According to rev-vdW-DF2, SiH4 adsorbed on Mo(110) precovered with 5.3 Cl per nm² (1.12 nm² cell) (remark: this method missed its lab check on clean surfaces; the layer rearranges into a higher form than its reference, and a lower one may exist; it may split as it lands) has an E_ads (negative if bound) of -1.66 eV.